Compound, Space group, Functional, Density of states within about 0.2 eV of the Fermi energy [states/eV per atom], Mean magnitude of the group velocity on the Fermi surface [10⁵ m/s]
TaVCSi, "R3m, no. 160", GGA-PBEsol, 0.896, 3.494